Compound; System; Theory; Remark; log10 θ_eq of the intact molecule at 250 °C, neglecting reactions
bare TiN(100) surface; "(cyclopentadienyl)tris(dimethylamido)zirconium adsorbed on a full inhibitor layer of aniline (bound by aniline → C6H6N* + ½ H2; 4.5 per nm²), 1.78 nm² periodic slab, gas held at 10 Pa"; transition-state theory on r2SCAN+rVV10; "not checked against measurements; its electronic state is in doubt; with estimated vibrations"; -10.2
clean Ru(0001); "tricarbonyl(trimethylenemethane)ruthenium adsorbed on a full inhibitor layer of diethyl disulfide (bound by Et2S2 → 2 C2H5S*; 2.5 per nm²), less one molecule per cell,, 1.57 nm² periodic slab, gas held at 10 Pa"; transition-state theory on r2SCAN+rVV10; "not checked against measurements; with estimated vibrations"; 0.0
hydroxylated monoclinic HfO2(-111), with 2.3 terminal OH and 2.3 bridging OH per nm²; tetrakis(ethylmethylamido)hafnium adsorbed, 1.31 nm² cell, gas at 10 Pa; transition-state theory on ωB97M-V//r2SCAN+rVV10; not checked against measurements; 0.0
clean Cu(111); "tricarbonyl(trimethylenemethane)ruthenium adsorbed on a full inhibitor layer of (dimethylamino)dimethyl(octyl)silane (bound by SiMe2(nOct)(NMe2) → SiC12H28N* + ½ H2; 1.3 per nm²), less one molecule per cell,, 1.48 nm² periodic slab, gas held at 10 Pa"; transition-state theory on optB88-vdW//r2SCAN+rVV10; "not checked against measurements; with estimated vibrations"; -7.0
clean W(110); "H2 adsorbed on a full inhibitor layer of aniline (bound by aniline → C6H6N* + ½ H2; 2.7 per nm²), 1.48 nm² periodic slab, gas held at 10 Pa"; transition-state theory on optB88-vdW//r2SCAN+rVV10; r2SCAN+rVV10 missed its lab check on layers' densities and losses; -7.4
OH-terminated amorphous SiO2 (4.1 OH nm⁻²); "(cyclopentadienyl)tris(dimethylamido)hafnium adsorbed on a full inhibitor layer of (dimethylamino)dimethyl(octyl)silane (bound by SiMe2(nOct)(NMe2) + H* → SiC10H23* + C2H7N; 2.8 per nm²), less one molecule per cell,, 1.45 nm² periodic slab, gas held at 10 Pa"; transition-state theory on ωB97M-V//r2SCAN+rVV10; "not checked against measurements; a better pose may have been missed; one patch of a glass that a learned potential made; the reference layer relaxed to a lower form; the slab has a lower form; with estimated vibrations"; -6.5